LAK with a full core hole on r2SCAN geometries run on a-In-Zn-O (cation ratio In:Zn = 1:3), mean spectrum of 8 random O atoms, defect-free, quenched sample 6, 1 eV broadening, energy scale calibrated to ZnO's measured peak (remark: such values missed their lab check; a learned potential made the glass) finished: onset of the O K-edge absorption (where the cross-section reaches 0.25 Mb) = 531.68 eV, centroid of the O K-edge absorption (over 528 to 548 eV) = 538.32 eV, peak energy of the O K-edge absorption (the only peak) = 534.0 eV
PBEsol run on Ni adatom on Au(111) (remark: the same calculation in r2SCAN+rVV10 missed its lab check on metal adatoms) finished: adsorption energy from the free atom (negative if bound) = -3.576 eV
transition-state theory on r2SCAN+rVV10 with RPBE's prefactor run on single In adatom at a densely packed step edge of Ni(100) (remark: this method missed its lab check on barriers) finished: rate per path of hopping along the step's foot (25 °C) = 4.9e+07 s⁻¹, rate per path of hopping along the step's foot (100 °C) = 4e+08 s⁻¹, rate per path of hopping along the step's foot (250 °C) = 4.5e+09 s⁻¹, rate per path of hopping along the step's foot (400 °C) = 1.7e+10 s⁻¹
r2SCAN+rVV10 run on clean Ir(111), gain peak (mostly the symmetric C-H stretch of CH3 bonded to N) in the infrared difference spectrum (after less before, reacting groups only, field normal to the surface, 20 cm-1 line width) of the step Ti(NMe2)4 → Ti(NMe2)3* + NMe2*, 1.0 nm² cell (remark: such values missed their lab check in r2SCAN+rVV10; the product may have lower forms) finished: harmonic wavenumber = 2922 cm-1